Calculated properties

compound, space group, case, method, remark, result
free-standing (001) slab of polar orthorhombic (Pca21) ZrO2 with 6 cation layers, -, "P ∥ c, F⁻(ads) on the P+ face and substitutional F_O on the P− face, 1 of each per 27 Å² cell", PBEsol on r2SCAN+rVV10 geometries, not checked against measurements, "surface energy (mean of both faces, relative to the crystal and free HF and H2O at 0 K) 0.96 J/m²; E_rel w.r.t. bulk monoclinic P21/c, HF(g) and H2O(g) at 0 K 320.2 meV per cation; energy of the uncleaved crystal above the bulk monoclinic phase (space group P21/c) 52.3 meV per cation; vacuum level difference between the polar faces (positive minus negative) -1.02 eV"
Rh2Si, Pnma, "(101) surface, outer planes as cut: Rh/Si/Rh/Rh at depths of 0.0/0.2/0.6/1.4 Å, axes: 5.5 × 3.9 × 7.4 Å", r2SCAN+rVV10//rev-vdW-DF2, not checked against measurements, surface energy 2.71 J/m²
M-phase (P21/c) HfO2 (-101) film with 8 layers of metal ions and vacuum on both sides, -, "both in-plane lattice parameters strained by +1.5%, bare faces", r2SCAN+rVV10, not checked against measurements, "surface energy (mean of both faces, relative to the equally strained crystal) 1.76 J/m²; energy difference ΔE relative to the undeformed monoclinic (P21/c) bulk crystal 508.8 meV per cation; total energy of the uncleaved crystal at matching strain relative to that of undeformed monoclinic bulk (space group P21/c) 18.9 meV per cation; absolute value of the vacuum-level discontinuity across the film 0.00 eV"
ruthenium aluminide (RuAl), "Pm-3m, cubic", "(501) facet, unreconstructed, vicinal to Al-ended (100), lowest-energy edge termination in PBEsol at midway chemical potentials, whose least coordinated atom is Al with 6 neighbours, with 0.5 more Al atoms per period than the crystal and its terraces would have", DFT-PBEsol, not checked against measurements, surface energy (chemical potentials midway between the pure elements' limits) 1.68 J/m²